Calculated properties

formula; space group; functional; main EELS peak energy (TDDFT) [eV]
Gd₅Ru₂O₁₂; C2/m, monoclinic; time-dependent r2SCAN; 35.8
FeCoB₃; Cmcm, orthorhombic; time-dependent r2SCAN; 24.7
C40 CrSi₂; P6₂22, hexagonal; time-dependent r2SCAN; 21.9
full-Heusler Co₂FeSi; -; time-dependent r2SCAN; 23.1